AM05 predicts that the (001) surface of PdSb2 (Pa-3) (9.7 Å film) (remark: doubtful: it includes the strain energy of another functional's geometry) has an E<sub>surf</sub> of 0.7 J/m².
GGA-PBE predicts that the D022 NbPd<sub>3</sub> (100) surface (I4/mmm) (7.8 Å film) (remark: doubtful: it includes the strain energy of another functional's geometry) has an E<sub>surf</sub> of 2.0 J/m².
PET-OMat-S (machine-learned potential) gives the (010) surface plane of PtPd<sub>3</sub>Ni<sub>2</sub>Si<sub>3</sub> (platinum palladium nickel silicide) (Amm2) (21.1 Å film) an E<sub>surf</sub> of 1.7 J/m².
GGA-PBEsol predicts that the (100) surface plane of SrPtGe<sub>3</sub> (strontium platinum germanide) (I4mm) (6.7 Å film) has an E<sub>surf</sub> of 0.9 J/m².
rSCAN predicts that the (110) surface of chalcopyrite BeSiN2 (I-42d) (7.2 Å film) (remark: doubtful: it includes the strain energy of another functional's geometry) has an E<sub>surf</sub> of 2.7 J/m².
r²SCAN predicts that a (100)-oriented surface of Cd3SSeTe (#44) (8.9 Å film) (remark: doubtful: it includes the strain energy of another functional's geometry) has an E<sub>surf</sub> of 0.3 J/m².
GGA-PBE predicts that the (100) surface plane of Rb<sub>2</sub>CdCl<sub>4</sub> (rubidium cadmium chloride) (I4/mmm) (13.0 Å film) (remark: doubtful: it includes the strain energy of another functional's geometry) has an E<sub>surf</sub> of 0.1 J/m².
GGA-PBEsol gives the (10-10) surface plane of Ni-Al compound NiAl (R-3m) (6.2 Å film) an E<sub>surf</sub> of 1.6 J/m².
GGA-PBEsol predicts that the (010) surface plane of TiTaSi<sub>4</sub> (titanium tantalum silicide) (Amm2) (5.3 Å film) has an E<sub>surf</sub> of 2.2 J/m².
r²SCAN predicts that the (110) surface plane of Ti-Mo-Ni compound TiMoNi<sub>4</sub> (C2/m) (5.0 Å film) (remark: doubtful: it includes the strain energy of another functional's geometry) has an E<sub>surf</sub> of 2.9 J/m².
GGA-PBEsol gives the (010) surface plane of demicheleite-(I) (BiSI) (6.2 Å film) an E<sub>surf</sub> of 0.4 J/m².
GGA-PBE predicts that the (100) surface of Ga2S2Se (Imm2) (3.7 Å film) has an E<sub>surf</sub> of 0.3 J/m².